a-Si0.68Al0.25Y0.07O1.503N0.225
functional: r2SCAN
remark: a learned potential made the glass
formation energy per atom (ΔEf): -2.714 eV/atom

a-Si70C8N22 (2.566 g/cm3)
functional: r2SCAN+rVV10
remark: a learned potential made the glass
modulus of elasticity in tension: 154 GPa
mean bond length ⟨d⟩: 2.080 Å
formation energy per atom (E_form): -0.157 eV/atom
pressure: -1.3 GPa

amorphous 59.8SiO2·12.8B2O3·9.1La2O3·18.3TiO2
functional: r2SCAN
remark: a learned potential made the glass
static relative permittivity εr: 7.87

a-Si5Se95
functional: r2SCAN with HSE06's shift
remark: a learned potential made the glass
refractive index at a wavelength of 1550 nm: 2.550

a-Zr0.5Hf0.27Al0.18Sr0.05O1.09N0.513
functional: r2SCAN with HSE06's shift
remark: a learned potential made the glass
calculated Tauc gap energy ET: 3.54 eV
refractive index at a wavelength of 633 nm: 2.313

amorphous 43.7Ta2O5·24.4Al2O3·31.9PbO
functional: r2SCAN+rVV10
remark: a learned potential made the glass
density ρ: 6.885 g/cc
modulus of elasticity in tension: 73.0 GPa
average cation coordination number: 5.32
mean bond length ⟨d⟩: 2.047 Å
formation energy per atom (E_form): -2.86 eV/atom

amorphous 46.9ZnO·25GeO2·24SnO2·4.2Ga2O3
functional: r2SCAN+rVV10
remark: a learned potential made the glass
density ρ: 5.489 g/cc
modulus of elasticity in tension: 96.2 GPa
average cation coordination number: 4.71
mean bond length ⟨d⟩: 1.957 Å
formation energy per atom (E_form): -1.71 eV/atom

amorphous 42.9In2O3·27.1WO3·20ZnO·10SnO2
functional: r2SCAN with HSE06's shift
remark: a learned potential made the glass
calculated Tauc gap energy ET: 3.19 eV
refractive index at a wavelength of 633 nm: 2.092

a-Ge23Te35Se42
functional: r2SCAN with HSE06's shift
remark: a learned potential made the glass
refractive index at a wavelength of 1550 nm: 3.138

amorphous Si39Ti31Nb30 oxide
functional: r2SCAN+rVV10
remark: a learned potential made the glass
density ρ: 3.268 g/cc
modulus of elasticity in tension: 68.1 GPa
average cation coordination number: 4.74
mean bond length ⟨d⟩: 1.815 Å
formation energy per atom (E_form): -3.00 eV/atom

amorphous 52.8Al2O3·42.5HfO2·4.7Y2O3
functional: r2SCAN+rVV10
remark: a learned potential made the glass
density ρ: 5.456 g/cc
modulus of elasticity in tension: 149 GPa
average cation coordination number: 5.23
mean bond length ⟨d⟩: 1.949 Å
formation energy per atom (E_form): -3.41 eV/atom

a-Zr0.47Al0.31Hf0.11Y0.11O1.486N0.203
functional: r2SCAN
remark: a learned potential made the glass
static relative permittivity εr: 19.4

amorphous Si62Al26Li12 oxide
functional: r2SCAN
remark: a learned potential made the glass
static relative permittivity εr: 5.19

amorphous 69.5In2O3·22ZnO·8.5GeO2
functional: r2SCAN with HSE06's shift
remark: a learned potential made the glass
refractive index at a wavelength of 633 nm: 2.143

amorphous 52.7Ta2O5·47.3ZnO
functional: r2SCAN+rVV10
remark: a learned potential made the glass
density ρ: 7.472 g/cc
modulus of elasticity in tension: 104 GPa
average cation coordination number: 5.40
mean bond length ⟨d⟩: 1.982 Å
formation energy per atom (E_form): -2.74 eV/atom

a-Ga8Ge28Se64
functional: r2SCAN with HSE06's shift
remark: a learned potential made the glass; this method failed a lab check: Tauc gap, between like materials
calculated Tauc gap energy ET: 1.53 eV